Calculated properties

When cubic yttrium dialuminide in Fd-3m is calculated with PBEsol, the density of states within about 0.4 eV of the Fermi level is 0.524 states/eV per atom.
We ran PBEsol on Fe2AlO4 spinel (remark: doubtful) and found that its density of states within about 0.4 eV of the Fermi level is 0.456 states/eV per atom and its spin polarisation near the Fermi level is -65.02 %.